The (11-20) surface of CdHgBe2S4 (P3m1) (5.6 Å film) was studied in PBE0@PBE, where its IP equals 7.01 eV.

Within MACE-MPA-0 (machine-learned potential), MnFe5 (P2/m) is found to have a lowest optical phonon frequency at Γ (imaginary shown as negative) of 116.1 cm⁻¹.